DFT results

Crystal & Case & Functional & Remark & Length of the new Ge-Ge bond in the product [Å] & Length of the new H-Ge bond in the product [Å] \\
\hline
clean Ge$_{0.875}$Sn$_{0.125}$(001)-(2×1) strained to Ge (−1.9%) & reaction GeH4(g) → GeH3* + H* (dissociative adsorption) at the two atoms of one dimer (bare Ge and bare Ge), 2.56 nm² surface cell & r2SCAN+rVV10 & one random arrangement of the alloy & 2.42 & 1.54 \\